First-principles data

[rev-vdW-DF2//r²SCAN+rVV10] hydroxylated α-cristobalite SiO2(101) (4.9 OH/nm², single silanols), etch step (*O)3SiF + HF(g) + H2O(g) → (*O)2SiF2 + *OH + H2O(g) (HF breaking the Si-O back bond, with H2O as the proton's relay; biaxially strained by -2%), supercell cross-section 1.57 nm² (remark: not checked against measurements): total adsorption energy of the two co-adsorbed reactants (negative for exothermic adsorption) = -1.26 eV, energy of reaction for infinitely separated reactants and products = 0.31 eV, overall reaction energy at the best site identified (reactants and products both separated) = -0.39 eV, reaction energy before product desorption (relative to isolated reactants) = -0.35 eV
[RPBE//r²SCAN+rVV10] (111)-oriented germanium in which every top surface atom carries one H atom, etch step (*Ge)GeH3 + HF(g) + H2O(g) → *GeH + GeH3F(g) + H2O(g) (HF breaking the last Ge-Ge back bond, with H2O as the proton's relay), supercell cross-section 1.25 nm² (remark: not checked against measurements): total adsorption energy of the two co-adsorbed reactants (negative for exothermic adsorption) = -0.23 eV, energy of reaction for infinitely separated reactants and products = -0.09 eV, reaction energy before product desorption (relative to isolated reactants) = 0.04 eV, product desorption energy (total for both gas molecules) = -0.13 eV
[r²SCAN+rVV10] β-Si3N4(0001) with 6.0 × 10¹⁴ OH/cm² and 6.0 × 10¹⁴ NH/cm², etch step (*N)2(*NH)Si(OH) + H2O(g) + H2O(g) → (*N)(*NH)Si(OH)2 + *NH + H2O(g) (H2O breaking the Si-N back bond (to *N), with a second H2O as the proton's relay), supercell cross-section 1.50 nm² (remark: not checked against measurements; the surface is metastable, as it has a lower form): total adsorption energy of the two co-adsorbed reactants (negative for exothermic adsorption) = -1.26 eV, energy of reaction for infinitely separated reactants and products = 0.49 eV, overall reaction energy at the best site identified (reactants and products both separated) = -0.04 eV, reaction energy before product desorption (relative to isolated reactants) = 0.02 eV